{"compound": "α-quartz SiO2(0001) slab at a geminal hydroxyl coverage of 9.7 OH/nm²", "system": "etch step (*O)2Si(OH)2 + H2O(g) + NH3(g) → (*O)Si(OH)3 + *OH + NH3(g) (H2O breaking the Si-O back bond, with NH3 as the proton's relay), 1.44 nm² supercell", "method": "RPBE//r2SCAN+rVV10", "remark": "r2SCAN+rVV10 missed its lab check on barriers; a better way to the gas may need less", "ΔE_overall (maximum of later-state minus earlier-state energy, incl. desorption) [eV]": 1.98}
{"compound": "fluorinated (10-10)-oriented wurtzite ZnO, fluorine areal density 11.9×10¹⁴ cm⁻²", "system": "ligand transfer F* + GaCl3 → Cl* + GaFCl2, which hands Cl to a top Zn atom (originally bonded to 4 F and 1 O), surface unit cell of 1.34 nm²", "method": "RPBE//r2SCAN+rVV10", "remark": "r2SCAN+rVV10 missed its lab check on barriers; a higher saddle may lie on the way; a lower path may exist; a surface atom is also pulled from its site; other bonds change too; the barrier may be largely the molecule's release from another site; the product has a lower form; the surface is metastable, as it has a lower form", "max_(i<j) (E_j − E_i) along the reaction path, including desorption [eV]": 1.46}